[evGW0@PBEsol] InCd₂AgS₄ (space group I4̄2m), 6 GPa: calculated direct gap E_g,dir = 1.708 eV
[DFT (LDA)] Zn₃Au₂Cu (space group P4/mmm): DOS within ~0.2 eV of E_F = 0.240 states/eV per atom